Within r2SCAN, BaCu2SnGe (P4/nmm) is found to have a field gradient Vzz (Ge) of 1.79 ×10²¹ V/m², a field gradient's asymmetry (Ge) of 0.00, a quadrupole coupling size (Ge) of 8.47 MHz and a highest NQR line (Ge) of 1.41 MHz.

Within r2SCAN, Na3NiRh3S8 (R-3m) is found to have a field gradient Vzz (Na) of -0.41 ×10²¹ V/m², a field gradient's asymmetry (Na) of 0.04, a quadrupole coupling size (Na) of 1.02 MHz, a highest NQR line (Na) of 0.511 MHz, a field gradient Vzz (Ni) of 0.85 ×10²¹ V/m² and a field gradient's asymmetry (Ni) of 0.00.

Ti4AgZn5 (P4/mmm) was studied in r2SCAN, where its field gradient Vzz (Ag) equals 2.48 ×10²¹ V/m² and its field gradient's asymmetry (Ag) equals 0.00.

ScVCu4Zn2 (P4/mmm) was studied in r2SCAN, where its field gradient Vzz (Sc) equals -0.24 ×10²¹ V/m², its field gradient's asymmetry (Sc) equals 0.00, its quadrupole coupling size (Sc) equals 1.29 MHz, its highest NQR line (Sc) equals 0.277 MHz, its field gradient Vzz (V) equals -0.53 ×10²¹ V/m² and its field gradient's asymmetry (V) equals 0.00.